Simulation summary

Q: What does r2SCAN+SOC give for fluorite-type PtSn₂?
A: The theoretical bandgap is 0.00 eV.

Q: What does r2SCAN+rVV10 give for substitutional Bi on the Pd site in F₆PdSn (P-31c) (1 in 6)?
A: The substitutional energy is -4.83 eV.

Q: What does r2SCAN+rVV10 give for Sb substituting for Ga (site 1 of 2) in monoclinic Ga2S3 (Cc) (1 in 24) (remark: doubtful: it includes the strain energy of another functional's geometry)?
A: The substitutional energy is 2.48 eV.

Task: estimate the DFT-r2SCAN result for a film with its surfaces parallel to the (001) planes of Ba₃Sr (about 14 Å thick ({110} on the underlying cubic axes), with Hg for the outermost Ba).
Answer: workfunction 2.65 eV

Q: What does DFT (LDA) give for Co4NiSi10 (I4/mmm)?
A: The near-Fermi-level density of states (DOS, window half-width ≈ 0.4 eV) is 0.296 states/eV per atom.

Task: estimate the optB88-vdW result for a (0001) film of Mg6Ir2Rh (about 8 Å thick (on the ordered crystal's own axes)).
Answer: near-Fermi-level density of states (DOS, window half-width ≈ 0.2 eV) 0.428 states/eV per atom

Task: estimate the DFT-r2SCAN result for As₂CuSe (P3m1).
Answer: near-Fermi-level density of states (DOS, window half-width ≈ 0.2 eV) 0.391 states/eV per atom and mean Fermi speed 5.618 10⁵ m/s

Task: estimate the DFT (LDA) result for substitutional Al on the Ge site in GeTi₂ (I4/mcm) (1 in 8) (remark: doubtful: it includes the strain energy of another functional's geometry).
Answer: substitutional energy 1.26 eV

Task: estimate the DFT-HSE06 result for Hf2FePtSb2 (I-42d).
Answer: elastic stiffness coefficient c44 80.34 GPa, Voigt-Reuss-Hill Poisson ratio ν_VRH 0.282, speed of sound (longitudinal, polycrystalline) 4.711 km/s, vt (polycrystal) 2.595 km/s and elastic-constant Debye temperature TD 319.1 K

Task: estimate the DFT-r2SCAN result for a neutral Se-site vacancy (site 3 of 4) in BeCd₄SSe₄ (R3m) (40-atom cell, from the pure elements).
Answer: formation energy 2.81 eV

Task: estimate the DFT-PBEsol result for CaHfV2O8 (I-4m2).
Answer: softest optical mode frequency at q = 0 (negative if unstable) 84.85 cm^-1, mean high-frequency relative permittivity 4.690, mean long-wavelength refractive index 2.166 and birefringence Δn (ne − no) 0.226

Q: What does DFT-PBEsol give for the Ca₂CuFeO₃Se (100) surface (P4/nmm) (9.5 Å film)?
A: The workfunction is 3.56 eV.

Q: What does optB86b-vdW give for Al₅Co₂Ir₂Ni (P2/m) (remark: doubtful: it includes the strain energy of another functional's geometry)?
A: The enthalpy of formation is -0.75 eV atom⁻¹.

Q: What does optB88-vdW give for the BaCa₄Sr₈ (100) surface (I4/m) (7.4 Å film) (remark: doubtful: it includes the strain energy of another functional's geometry)?
A: The γ_surf is 0.47 J/m².

Task: estimate the MACE-MPA-0 (machine-learned potential) result for KNa₃O₂ (Imma).
Answer: average volume per atom 19.2 Å³/atom

Task: estimate the DFT-PBEsol result for Ba₂O₆TaZr (Fm-3m).
Answer: vt (polycrystal) 3.509 km/s and elastic-constant Debye temperature TD 482.0 K